First-principles data

chalcopyrite CuBS2; AMSET without the carriers' screening of phonons (r2SCAN's bands fitted to HSE06's, with spin-orbit coupling); share of polar phonons in the pure crystal's scattering of holes at 600 K 97 %; ratio of the best axis's peak power factor with holes at 600 K by AMSET to the worst axis's at that doping 1.8; peak power factor with holes at 600 K by AMSET along the best axis 44.6 μW/(cm K²); conductivity with 10¹⁹ holes per cm³ at 600 K by AMSET 26 S/cm; mobility with 10¹⁹ holes per cm³ at 600 K by AMSET 16 cm²/(V s)
Ag2InAlO4 [#164]; AMSET without the carriers' screening of phonons (r2SCAN's bands fitted to HSE06's, with spin-orbit coupling); share of polar phonons in the pure crystal's scattering of holes at 600 K 69 %; ratio of the best axis's peak power factor with holes at 600 K by AMSET to the worst axis's at that doping 2.6; peak power factor with holes at 600 K by AMSET along the best axis 21.3 μW/(cm K²); conductivity with 10¹⁹ holes per cm³ at 600 K by AMSET 4 S/cm; mobility with 10¹⁹ holes per cm³ at 600 K by AMSET 3 cm²/(V s)
Bi4Te3Se3 [R3m]; AMSET without the carriers' screening of phonons (r2SCAN's bands fitted to HSE06's, with spin-orbit coupling); share of polar phonons in the pure crystal's scattering of holes at 600 K 89 %; ratio of the best axis's peak power factor with holes at 600 K by AMSET to the worst axis's at that doping 2.8; peak power factor with holes at 600 K by AMSET along the best axis 8.2 μW/(cm K²); conductivity with 10¹⁹ holes per cm³ at 600 K by AMSET 51 S/cm; mobility with 10¹⁹ holes per cm³ at 600 K by AMSET 14 cm²/(V s)
ordered Cd0.25Zn0.75Se [#31]; AMSET without the carriers' screening of phonons (r2SCAN's bands fitted to HSE06's, with spin-orbit coupling); share of polar phonons in the pure crystal's scattering of holes at 600 K 97 %; ratio of the best axis's peak power factor with holes at 600 K by AMSET to the worst axis's at that doping 1.0; peak power factor with holes at 600 K by AMSET along the best axis 7.1 μW/(cm K²); conductivity with 10¹⁹ holes per cm³ at 600 K by AMSET 14 S/cm; mobility with 10¹⁹ holes per cm³ at 600 K by AMSET 8 cm²/(V s)
ordered Mg0.75Hg0.25Te [#215]; AMSET without the carriers' screening of phonons (r2SCAN's bands fitted to HSE06's, with spin-orbit coupling); share of polar phonons in the pure crystal's scattering of holes at 600 K 94 %; ratio of the best axis's peak power factor with holes at 600 K by AMSET to the worst axis's at that doping 1.0; peak power factor with holes at 600 K by AMSET along the best axis 8.0 μW/(cm K²); conductivity with 10¹⁹ holes per cm³ at 600 K by AMSET 14 S/cm; mobility with 10¹⁹ holes per cm³ at 600 K by AMSET 9 cm²/(V s)
ordered Mg0.5Zn0.5S [#115]; AMSET without the carriers' screening of phonons (r2SCAN's bands fitted to HSE06's, with spin-orbit coupling); share of polar phonons in the pure crystal's scattering of holes at 600 K 91 %; ratio of the best axis's peak power factor with holes at 600 K by AMSET to the worst axis's at that doping 1.2; peak power factor with holes at 600 K by AMSET along the best axis 14.0 μW/(cm K²); conductivity with 10¹⁹ holes per cm³ at 600 K by AMSET 6 S/cm; mobility with 10¹⁹ holes per cm³ at 600 K by AMSET 4 cm²/(V s)
K2HgSnSe4 [#121]; AMSET without the carriers' screening of phonons (r2SCAN's bands fitted to HSE06's, with spin-orbit coupling); share of polar phonons in the pure crystal's scattering of holes at 600 K 98 %; ratio of the best axis's peak power factor with holes at 600 K by AMSET to the worst axis's at that doping 1.3; peak power factor with holes at 600 K by AMSET along the best axis 3.8 μW/(cm K²); conductivity with 10¹⁹ holes per cm³ at 600 K by AMSET 3 S/cm; mobility with 10¹⁹ holes per cm³ at 600 K by AMSET 2 cm²/(V s)
PbSb2Te4 [R-3m], temperature: 600, bands: hse06, carriers: holes, doping: 19; AMSET without the carriers' screening of phonons (r2SCAN's bands fitted to HSE06's, without spin-orbit coupling); share of polar phonons in the pure crystal's scattering of holes at 600 K 88 %; rate at which polar phonons scatter holes in the pure crystal at 600 K 67.1 per ps; Seebeck coefficient with 10¹⁹ holes per cm³ at 600 K by AMSET 253 μV/K